- triclinic TlIF$_{6}$ (P1, #1): r²SCAN enthalpy of formation -1.73 eV per atom
- PrPd2Bi2 (P4/nmm, tetragonal): r²SCAN enthalpy of formation -0.64 eV per atom
- VFeH (P4/nmm): r²SCAN enthalpy of formation -0.15 eV per atom
- SrZnF4 (I41/a): PBE enthalpy of formation -3.11 eV per atom
- LiMo2S4F (P3m1): r2SCAN+rVV10 enthalpy of formation -1.49 eV per atom
- Eu2O2(SO4) (C2/c): PBE enthalpy of formation -2.33 eV per atom
- tetragonal scandium beryllium silicide (ScBeSi$_{2}$) (P4/nmm, #129): PBE enthalpy of formation -0.40 eV per atom
- orthorhombic thallium tantalum sulfide (TlTaS$_{3}$) (Cmc2$_{1}$, #36): r²SCAN enthalpy of formation -0.91 eV per atom
- cubic praseodymium indium oxide (Pr$_{3}$InO) (Pm$\bar{3}$m, #221): PBE enthalpy of formation -1.37 eV per atom
- triclinic CuFe(CO$_{3}$)$_{2}$ (P$\bar{1}$, #2): r²SCAN enthalpy of formation -1.32 eV per atom
- tetragonal dilithium tungstate (I4/mmm, #139): HSE06 enthalpy of formation -2.19 eV per atom; vs lab value: Li2WO4 (trigonal, R-3): formation enthalpy = -1604 kJ/mol, or -2.375 eV/atom
- monoclinic potassium sodium vanadium oxide (K$_{2}$NaVO$_{4}$) (C2/m, #12): r²SCAN enthalpy of formation -2.38 eV per atom
- tetragonal CaCu$_{2}$SiS$_{4}$ (I$\bar{4}$2m, #121): r²SCAN enthalpy of formation -1.00 eV per atom
- monoclinic Sc$_{2}$SbS$_{3}$I$_{3}$ (P2$_{1}$/m, #11): r2SCAN+D4 enthalpy of formation -1.35 eV per atom
- triclinic lutetium magnesium ruthenium oxide (LuMg$_{2}$RuO$_{6}$) (P1, #1): r²SCAN enthalpy of formation -2.50 eV per atom
- monoclinic Cu$_{2}$SiSe$_{3}$ (Cc, #9): PBE enthalpy of formation -0.28 eV per atom